DFT results

With ωB97M-V/SMD//B3LYP-D4, we obtain for the aqueous cleavage of the Si-O bond of Si(CH3)3-OSiH3 (a cluster model of a low-k organosilicate) by acetic acid (extra explicit waters: 3, etchant: 1 M, mechanism: direct (no adduct), path: alternative to the lowest found) (remark: this method missed its lab check) a maximum Gibbs energy rise from the reactants or any minimum to a later transition state at 25 °C of 117.8 kJ mol⁻¹. With PBE0-D3(BJ)/SMD//B3LYP-D4, we obtain for the aqueous oxidation of the Ge-Ge bond of GeH(GeH3)(SiH3)-GeH3 (a cluster model of SiGe) by peracetic acid (3 further explicit waters, etchant at 1 mol/L, one-step oxidation) (remark: this method missed its lab check; B3LYP-D4 and ωB97M-V disagree, so the saddle may be misplaced; ωB97M-V's barriers for Ge and SiGe are far above those from measured etch rates) a maximum Gibbs energy rise from the reactants or any minimum to a later transition state at 25 °C of 133.3 kJ mol⁻¹ and a decadic logarithm of the Eyring–Polanyi rate per bond in s⁻¹ at 25 °C with etchant at 1 mol dm⁻³ of -10.6. Calculations on the combined attack of HF and H₃O⁺ on a Si(OH)₃-OSiF₃ cluster representing SiO₂ with Si–O bond rupture in aqueous medium (3 extra explicit H2O, [preassociated etchant] = 1 M, associative mechanism) with ωB97M-V/SMD//B3LYP-D4 (remark: this method missed its lab check) yield a maximum Gibbs energy rise from the reactants or any minimum to a later transition state at 25 °C of 46.9 kJ mol⁻¹ and a log10(k_Eyring/s⁻¹) per bond at 25 °C with 1 mol/L pre-associated etchant of 4.6. Calculations on Si–N bond cleavage by aqueous H₂F₃⁻ in the silicon nitride cluster model Si(NH₂)₃-NHSiH₃ (microsolvated by 3 extra waters, 1 mol/L etchant, associative route, not the most favorable path found) with ωB97M-V/C-PCM//B3LYP-D4 (remark: this method missed its lab check; ωB97M-V's Si-N barriers are far below those from measured etch rates) yield a maximum Gibbs energy rise from the reactants or any minimum to a later transition state at 25 °C of 49.5 kJ mol⁻¹. Calculations on the aqueous cleavage of the Si-Si bond of SiF-Si under the dimer of a nine-atom cage cut from Si(100) and capped with H (a cluster model of silicon) by water (3 further explicit waters, in pure water, direct path with no adduct) with r2SCAN-D4/SMD//B3LYP-D4 (remark: this method missed its lab check; a structure keeps a stray imaginary mode; the vibrations don't confirm a saddle; a lower path may exist) yield a maximum Gibbs energy rise from the reactants or any minimum to a later transition state at 25 °C of 90.5 kJ mol⁻¹ and a log10 of the Eyring rate constant per bond (s⁻¹) in pure water at 25 °C of -3.1. With ωB97M-V/C-PCM//B3LYP-D4, we obtain for the aqueous cleavage of the Si-H bond of SiH(SiH3)2-H (a cluster model of silicon) by F⁻ (2 further explicit waters, etchant at 1 mol/L, associative path) (remark: this method missed its lab check) a maximum Gibbs energy rise from the reactants or any minimum to a later transition state at 25 °C of 115.3 kJ mol⁻¹ and a decadic logarithm of the Eyring–Polanyi rate per bond in s⁻¹ at 25 °C with etchant at 1 mol dm⁻³ of -7.4. Calculations on Si-O cleavage by aqueous HO₂⁻ (O-O bond preserved) in a Si(OH)₂F-OSi(OH)₃ cluster representing SiO₂ (3 additional explicit water molecules, 1 M etchant, associative mechanism) with r2SCAN-D4/SMD//B3LYP-D4 (remark: this method missed its lab check) yield a maximum Gibbs energy rise from the reactants or any minimum to a later transition state at 25 °C of 54.3 kJ mol⁻¹ and a decadic logarithm of the Eyring–Polanyi rate per bond in s⁻¹ at 25 °C with etchant at 1 mol dm⁻³ of 3.3. Calculations on aqueous-phase Si–Br scission of SiH₃-Br by the OH⁻ ion (3 additional explicit water molecules, 1 M etchant, direct pathway without adduct formation) with ωB97M-V/SMD//B3LYP-D4 (remark: this method missed its lab check; rough, as its top isn't a saddle) yield a maximum Gibbs energy rise from the reactants or any minimum to a later transition state at 25 °C of 29.8 kJ mol⁻¹ and a decadic logarithm of the Eyring–Polanyi rate per bond in s⁻¹ at 25 °C with etchant at 1 mol dm⁻³ of 7.6. Calculations on the cleavage of the Al–O bond by H₂O₂ (O–O bond retained) in water for the AlF₂(H₂O)-OAl(OH)₂(H₂O) cluster model of Al₂O₃ (3 additional explicit H₂O, etchant at 1 mol L⁻¹, path starting with binding of the new group at the metal center) with PBE0-D3(BJ)/SMD//B3LYP-D4 (remark: this method missed its lab check; the metal has fewer neighbors than in many solids, so may react far more easily than its film; the metal may hold too few waters; ωB97M-V's barriers on metals are below measured ones; forms with a further bridge, which can be much lower, were left out) yield a maximum Gibbs energy rise from the reactants or any minimum to a later transition state at 25 °C of 48.5 kJ mol⁻¹ and a decadic logarithm of the Eyring–Polanyi rate per bond in s⁻¹ at 25 °C with etchant at 1 mol dm⁻³ of 4.3. With LC-ωPBE-D3(BJ)/SMD//B3LYP-D4, we obtain for the aqueous cleavage of the Hf-N bond of Hf(OH)3-NH2 (a cluster model of the oxidised surface of a nitride of Hf) by H2O2 (keeping its O-O bond) (3 further explicit waters, etchant at 1 mol/L, a path on which the metal first binds the new group) (remark: this method missed its lab check; the metal has fewer neighbors than in many solids, so may react far more easily than its film; the metal may hold too few waters; ωB97M-V's barriers on metals are below measured ones) a maximum Gibbs energy rise from the reactants or any minimum to a later transition state at 25 °C of 53.6 kJ mol⁻¹ and a decadic logarithm of the Eyring–Polanyi rate per bond in s⁻¹ at 25 °C with etchant at 1 mol dm⁻³ of 3.4. With r2SCAN-D4/SMD//B3LYP-D4, we obtain for aqueous Ge-Si scission with OH⁻ as the etching species (Ge(SiH₃)₃-SiH₃ cluster for SiGe) (3 additional explicit water molecules, 1 M etchant, direct pathway without adduct formation) (remark: this method missed its lab check; ωB97M-V's barriers for Ge and SiGe are far above those from measured etch rates) a maximum Gibbs energy rise from the reactants or any minimum to a later transition state at 25 °C of 123.7 kJ mol⁻¹ and a decadic logarithm of the Eyring–Polanyi rate per bond in s⁻¹ at 25 °C with etchant at 1 mol dm⁻³ of -8.9. Calculations on the aqueous cleavage of the Si-H bond of SiF3-H by water (3 further explicit waters, in pure water, an alternative to the lowest path found, associative path) with LC-ωPBE-D3(BJ)/SMD//B3LYP-D4 (remark: this method missed its lab check; rough, as a constrained structure stands in for a saddle) yield a maximum Gibbs energy rise from the reactants or any minimum to a later transition state at 25 °C of 65.2 kJ mol⁻¹. Calculations on the aqueous cleavage of the Si-Si bond of SiHF-Si on an edge of a ten-atom cage cut from silicon and capped with H, as on a (100) face (a cluster model of silicon) by OH⁻ (3 further explicit waters, etchant at 1 mol/L, associative path) with PBE0-D3(BJ)/SMD//B3LYP-D4 (remark: this method missed its lab check; rough, as its top isn't a saddle) yield a maximum Gibbs energy rise from the reactants or any minimum to a later transition state at 25 °C of 47.1 kJ mol⁻¹ and a decadic logarithm of the Eyring–Polanyi rate per bond in s⁻¹ at 25 °C with etchant at 1 mol dm⁻³ of 4.5. With ωB97M-V/SMD//B3LYP-D4, we obtain for Si-O bond cleavage in Si(OH)₃-OH by HCl in aqueous solution (3 extra explicit H2O, [preassociated etchant] = 1 M, associative mechanism) (remark: this method missed its lab check) a maximum Gibbs energy rise from the reactants or any minimum to a later transition state at 25 °C of 71.7 kJ mol⁻¹ and a log10(k_Eyring/s⁻¹) per bond at 25 °C with 1 mol/L pre-associated etchant of 0.2. With ωB97M-V/SMD//B3LYP-D4, we obtain for cleavage of the Si–O bond in Si(CH₃)₃-OH, a molecular model of low-k organosilicate glass, by aqueous HF + H₃O⁺ (adduct-free direct pathway, 1 M etchant as a preformed complex, 3 added explicit waters) (remark: this method missed its lab check) a maximum Gibbs energy rise from the reactants or any minimum to a later transition state at 25 °C of 53.4 kJ mol⁻¹ and a log10(k_Eyring/s⁻¹) per bond at 25 °C with 1 mol/L pre-associated etchant of 3.4. Calculations on the aqueous cleavage of the B-O bond of [B(OH)F2-OSiH3]⁻ (a cluster model of borosilicate glass) by F⁻ (extra explicit waters: 3, etchant: 1 M, mechanism: direct (no adduct), path: alternative to the lowest found) with LC-ωPBE-D3(BJ)/SMD//B3LYP-D4 (remark: this method missed its lab check; continuum solvation is poor at so high a charge) yield a maximum Gibbs energy rise from the reactants or any minimum to a later transition state at 25 °C of 166.9 kJ mol⁻¹. Calculations on Si–N bond cleavage by aqueous OH⁻ in the silicon nitride cluster model Si(NH₂)₃-NH₂ (3 additional explicit water molecules, 1 M etchant, associative mechanism) with ωB97M-V/C-PCM//B3LYP-D4 (remark: this method missed its lab check; ωB97M-V's Si-N barriers are far below those from measured etch rates) yield a maximum Gibbs energy rise from the reactants or any minimum to a later transition state at 25 °C of 72.8 kJ mol⁻¹ and a decadic logarithm of the Eyring–Polanyi rate per bond in s⁻¹ at 25 °C with etchant at 1 mol dm⁻³ of 0.0. Calculations on the aqueous cleavage of the Si-O bond of Si(CH2Cl)(OH)2-OSiH3 (a cluster model of a low-k film or a silane's monolayer) by HF with H3O⁺ (3 further explicit waters, etchant at 1 mol/L, its parts already together, a second alternative to the lowest path found, associative path) with r2SCAN-D4/SMD//B3LYP-D4 (remark: this method missed its lab check; the vibrations don't confirm a saddle) yield a maximum Gibbs energy rise from the reactants or any minimum to a later transition state at 25 °C of 75.2 kJ mol⁻¹. Calculations on the aqueous Si(GeH₃)₃-GeH₃ + HF reaction (Si–Ge cleavage, SiGe cluster model) (3 additional explicit water molecules, 1 M etchant, associative mechanism) with LC-ωPBE-D3(BJ)/SMD//B3LYP-D4 (remark: this method missed its lab check; rough, as its top isn't a saddle; ωB97M-V's barriers for Ge and SiGe are far above those from measured etch rates) yield a maximum Gibbs energy rise from the reactants or any minimum to a later transition state at 25 °C of 144.1 kJ mol⁻¹ and a decadic logarithm of the Eyring–Polanyi rate per bond in s⁻¹ at 25 °C with etchant at 1 mol dm⁻³ of -12.4. Calculations on the aqueous cleavage of the Si-O bond of Si(OH)2F-OSiH3 (a cluster model of SiO2) by HF2⁻ (3 further explicit waters, etchant at 1 mol/L, associative path) with LC-ωPBE-D3(BJ)/SMD//B3LYP-D4 (remark: this method missed its lab check) yield a maximum Gibbs energy rise from the reactants or any minimum to a later transition state at 25 °C of 46.3 kJ mol⁻¹ and a decadic logarithm of the Eyring–Polanyi rate per bond in s⁻¹ at 25 °C with etchant at 1 mol dm⁻³ of 4.7. Calculations on the aqueous cleavage of the Si-N bond of Si(NH2)3-N(SiH3)2 (a cluster model of silicon nitride) by HF with acetic acid (3 further explicit waters, etchant at 1 mol/L, its parts already together, associative path) with LC-ωPBE-D3(BJ)/SMD//B3LYP-D4 (remark: this method missed its lab check; probably overstates the barrier, as another protonated group would leave first; another path, with a much lower barrier, may be taken instead; ωB97M-V's Si-N barriers are far below those from measured etch rates) yield a Δ‡G at 25 °C (greatest increase from the reactants or any preceding local minimum, counting those off the path) of 88.2 kJ mol⁻¹ and a log10(k_Eyring/s⁻¹) per bond at 25 °C with 1 mol/L pre-associated etchant of -2.7. With PBE0-D3(BJ)/SMD//B3LYP-D4, we obtain for HF₂⁻-induced Si–C bond scission in SiF₃–CH₃ (low-k OSG cluster model) in aqueous solution (4 additional explicit water molecules, 1 M etchant, associative mechanism) (remark: this method missed its lab check) a maximum Gibbs energy rise from the reactants or any minimum to a later transition state at 25 °C of 115.2 kJ mol⁻¹ and a decadic logarithm of the Eyring–Polanyi rate per bond in s⁻¹ at 25 °C with etchant at 1 mol dm⁻³ of -7.4. With ωB97M-V/SMD//B3LYP-D4, we obtain for the cleavage by aqueous H₃PO₄ of the Sn–N bond in a Sn(OH)₃-NHSn(OH)₃ cluster modeling the oxidized surface of tin nitride (3 additional explicit H₂O, etchant at 1 mol L⁻¹, path starting with binding of the new group at the metal center) (remark: this method missed its lab check; rough, as its top isn't a saddle; the metal has fewer neighbors than in many solids, so may react far more easily than its film; the metal may hold too few waters; ωB97M-V's barriers on metals are below measured ones; forms with a further bridge, which can be much lower, were left out) a maximum Gibbs energy rise from the reactants or any minimum to a later transition state at 25 °C of 61.2 kJ mol⁻¹ and a decadic logarithm of the Eyring–Polanyi rate per bond in s⁻¹ at 25 °C with etchant at 1 mol dm⁻³ of 2.1. Calculations on aqueous-phase OH⁻-induced Zn–O cleavage of Zn(OH)(H₂O)₂–OIn(OH)₂(H₂O) (a cluster representing an oxide of In, Ga, Zn or Sn, such as IGZO or ITO) (3 more waters included explicitly, 1 mol dm⁻³ etchant, proceeds by hydrolysis) with r2SCAN-D4/SMD//B3LYP-D4 (remark: this method missed its lab check; the metal has fewer neighbors than in many solids, so may react far more easily than its film; the metal may hold too few waters; ωB97M-V's barriers on metals are below measured ones; forms with a further bridge, which can be much lower, were left out) yield a maximum Gibbs energy rise from the reactants or any minimum to a later transition state at 25 °C of 50.6 kJ mol⁻¹ and a decadic logarithm of the Eyring–Polanyi rate per bond in s⁻¹ at 25 °C with etchant at 1 mol dm⁻³ of 3.9.